## V_O with added F near the a-SiO₂/a-InGaZnO₄ interface (model 2), depth in a-InGaZnO₄ = 1.3 Å, relative to interface 2
HSE06 results
remark: one site in one model; a lower structure may be missing; not checked against measurements
Eb (positive if bound) vs. interstitial F 7.0 Å into amorphous InGaZnO₄, EF at the valence band maximum of amorphous InGaZnO₄: -1.28 eV
F dissociation energy to interstitial F 7.0 Å into a-InGaZnO₄, EF at mid-gap of a-InGaZnO₄: 1.80 eV
energy to release F to an interstitial site 7.0 Å into amorphous InGaZnO₄, Fermi level at the CBM of amorphous InGaZnO₄: 1.80 eV